First-principles data

[HSE06 hybrid DFT] La₅Sn₃O in P6₃/mcm, silicon-for-tin substitution (Si_Sn), substitution level 1/12: density of states within about 0.4 eV of the Fermi level = 0.408 states/eV per atom
[mBEEF] Hf5Pt3 in I4/mcm: density of states within about 0.4 eV of the Fermi level = 1.001 states/eV per atom
[MS-PBEl] TiTaCr in Imma: density of states within about 0.4 eV of the Fermi level = 0.945 states/eV per atom
[HISS] Ba₂PtPdGa₆ in R3̄m, mercury-for-gallium substitution (Hg_Ga), substitution level 1/18: density of states within about 0.4 eV of the Fermi level = 0.215 states/eV per atom
[LAK] SrMg₂PtGe in I4mm, neutral platinum self-interstitial (Ptᵢ), 25-site supercell: density of states within about 0.4 eV of the Fermi level = 0.405 states/eV per atom
[mBEEF] In₃Ga₃N₅As in Cm: density of states within about 0.4 eV of the Fermi level = 0.071 states/eV per atom
[rev-vdW-DF2] Mo₂WPt₆Cu₃ in Cmmm: density of states within about 0.4 eV of the Fermi level = 0.562 states/eV per atom
[r2SCAN meta-GGA] Hf₂Zr₂Al₂C₅ in Cm, silicon-for-aluminum substitution (Si_Al) (4-fold site), substitution level 1/6: density of states within about 0.4 eV of the Fermi level = 0.250 states/eV per atom
[r2SCAN meta-GGA] TiRhCo₂ in P4/mmm, neutral titanium antisite on the rhodium site (Ti_Rh), 32-site supercell: density of states within about 0.4 eV of the Fermi level = 1.089 states/eV per atom
[r2SCAN meta-GGA] Ti₂Cd in C2/m: density of states within about 0.4 eV of the Fermi level = 0.671 states/eV per atom
[HSE06 hybrid DFT] 1T-tantalum disulphide, sodium-for-tantalum substitution (Na_Ta), with 11.1% sodium: density of states within about 0.4 eV of the Fermi level = 0.299 states/eV per atom
[DFT (PBEsol)] FeSi in Pm-3m, Sn substituting for Fe, 25% Sn: density of states within about 0.4 eV of the Fermi level = 0.677 states/eV per atom
[r2SCAN+SOC] La2Rh4AlGe3 in P-4m2, neutral Rh-on-Ge antisite (5-fold site), 30-atom cell: density of states within about 0.4 eV of the Fermi level = 0.577 states/eV per atom
[DFT (PBEsol)] PtPd₅GeSi₂ in Amm2, copper-for-palladium substitution (Cu_Pd) (site 3 of 3), substitution level 1/20: density of states within about 0.4 eV of the Fermi level = 0.178 states/eV per atom
[r2SCAN meta-GGA] Cu3AlTe4 in I-42m, neutral Al vacancy, 32-atom cell: density of states within about 0.4 eV of the Fermi level = 0.633 states/eV per atom
[r2SCAN meta-GGA] La₈Sb₅Te in I4̄, neutral vacancy on the antimony sublattice (V_Sb) (site 1 of 2), 28-site supercell: density of states within about 0.4 eV of the Fermi level = 0.988 states/eV per atom